{"formula": "sodium chloride", "sg": "Fm-3m", "case": "under (110)[1-10] shear, all other stress components relaxed", "xc": "r²SCAN", "strain perpendicular to the slip plane at a shear strain of 1.4% [%]": 0.1, "strain perpendicular to the slip plane at a shear strain of 3.5% [%]": 0.3, "strain perpendicular to the slip plane at a shear strain of 7% [%]": 0.9, "strain perpendicular to the slip plane at a shear strain of 10.5% [%]": 1.8, "strain perpendicular to the slip plane at a shear strain of 14% [%]": 3.3}
{"formula": "gallium antimonide", "sg": "F-43m", "case": "(111)[11-2] shear superimposed on a constant hydrostatic tensile stress of 2 GPa, other stress components relaxed, stress and strain relative to the hydrostatic state", "xc": "r²SCAN", "strain perpendicular to the slip plane at a shear strain of 1.4% [%]": 0.0, "strain perpendicular to the slip plane at a shear strain of 3.5% [%]": 0.0, "strain perpendicular to the slip plane at a shear strain of 7% [%]": 0.1, "strain perpendicular to the slip plane at a shear strain of 10.5% [%]": 0.2, "strain perpendicular to the slip plane at a shear strain of 14% [%]": 0.3, "strain perpendicular to the slip plane at a shear strain of 17.5% [%]": 0.4}
{"formula": "Ge", "sg": "Fd-3m", "case": "ordered alloy with C on 1 of 16 Ge sites, neutral Ge15C cell of symmetry F-43m, in shear on (111) along [11-2], other stresses relaxed", "xc": "r²SCAN", "strain perpendicular to the slip plane at a shear strain of 21% [%]": 0.4, "strain perpendicular to the slip plane at a shear strain of 24.5% [%]": 0.4, "strain perpendicular to the slip plane at a shear strain of 28% [%]": 0.3, "strain perpendicular to the slip plane at a shear strain of 31.5% [%]": 0.1, "strain perpendicular to the slip plane at a shear strain of 35% [%]": 0.0}
{"formula": "NbAl3", "sg": "I4/mmm", "case": "D022 structure, in shear on (001) along [010], other stresses relaxed", "xc": "r²SCAN", "remark": "past the first instability in r2SCAN", "strain perpendicular to the slip plane at a shear strain of 24.5% [%]": 4.5, "strain perpendicular to the slip plane at a shear strain of 28% [%]": 5.6, "strain perpendicular to the slip plane at a shear strain of 31.5% [%]": 6.8, "strain perpendicular to the slip plane at a shear strain of 35% [%]": 8.0, "strain perpendicular to the slip plane at a shear strain of 38.5% [%]": 9.4}
{"formula": "TiAl", "sg": "P4/mmm", "case": "L10 structure, in shear on (001) along [110], other stresses relaxed", "xc": "r²SCAN", "remark": "run without spin, though a magnetic state lies lower at the highest stress", "strain perpendicular to the slip plane at a shear strain of 1.4% [%]": 0.0, "strain perpendicular to the slip plane at a shear strain of 3.5% [%]": 0.2, "strain perpendicular to the slip plane at a shear strain of 7% [%]": 0.8, "strain perpendicular to the slip plane at a shear strain of 10.5% [%]": 1.7, "strain perpendicular to the slip plane at a shear strain of 14% [%]": 3.0, "strain perpendicular to the slip plane at a shear strain of 17.5% [%]": 4.5}
{"formula": "tungsten carbide", "sg": "P-6m2", "case": "WC-type, (0001)[1-100] shear under a constant hydrostatic pressure of 8 GPa, other stress components relaxed, stress and strain relative to the hydrostatic state", "xc": "r²SCAN", "strain perpendicular to the slip plane at a shear strain of 15.7% [%]": 0.8, "strain perpendicular to the slip plane at a shear strain of 17.5% [%]": 1.0, "strain perpendicular to the slip plane at a shear strain of 21% [%]": 1.2}
{"formula": "aluminum nitride", "sg": "F-43m", "case": "under (111)[-1-12] shear, all other stress components relaxed", "xc": "r²SCAN", "strain perpendicular to the slip plane at a shear strain of 1.4% [%]": 0.0, "strain perpendicular to the slip plane at a shear strain of 3.5% [%]": 0.0, "strain perpendicular to the slip plane at a shear strain of 7% [%]": 0.1, "strain perpendicular to the slip plane at a shear strain of 10.5% [%]": 0.2, "strain perpendicular to the slip plane at a shear strain of 14% [%]": 0.5, "strain perpendicular to the slip plane at a shear strain of 17.5% [%]": 0.8}